A Zn atom (neighbours O at 1.97, 1.99 and 2.03 Å; nearest metal Zn at 2.54 Å; 4.5 Å from the defect) with the most spin in its sphere at an O vacancy holding one H (charge 0; as H on metal; the missing O was bonded to 2 Ga and 1 Zn; nearest metals Ga at 1.9 Å, Ga at 2.1 Å, Zn at 2.5 Å, Zn at 2.8 Å and Zn at 2.8 Å) in a-GaZnO (Ga:Zn = 1:5) was studied in HSE06 on r2SCAN geometries (remark: not checked against measurements; a learned potential made the glass; it may ionize in a larger cell; the isotropic part lacks core polarization; this form is never the stable one in HSE06), where its isotropic ⁶⁷Zn hyperfine coupling constant equals 422 MHz, its ⁶⁷Zn hyperfine principal value (smallest in magnitude) equals 409 MHz, its intermediate-magnitude principal value of the ⁶⁷Zn hyperfine tensor equals 414 MHz and its ⁶⁷Zn hyperfine coupling Azz (largest-magnitude principal value) equals 443 MHz.
A Zn atom (neighbours O at 1.95, 1.95 and 2.04 Å; H at 1.58 Å; nearest metal Ga at 2.71 Å; 1.58 Å from the defect) at an O vacancy holding one H (charge 0; as H on metal; the missing O was bonded to 1 Ga and 3 Zn; nearest metals Zn at 1.8 Å, Ga at 1.9 Å, Zn at 1.9 Å, Zn at 2.0 Å and Zn at 3.7 Å) in amorphous Ga-Zn oxide (Ga:Zn = 1:1) was studied in LAK on r2SCAN geometries (remark: not checked against measurements; a learned potential made the glass; it may ionize in a larger cell; the isotropic part lacks core polarization; this form is never the stable one in HSE06), where its isotropic ⁶⁷Zn hyperfine coupling constant equals 49.9 MHz, its ⁶⁷Zn hyperfine principal value (smallest in magnitude) equals 46.7 MHz, its intermediate-magnitude principal value of the ⁶⁷Zn hyperfine tensor equals 47.9 MHz and its ⁶⁷Zn hyperfine coupling Azz (largest-magnitude principal value) equals 55.2 MHz.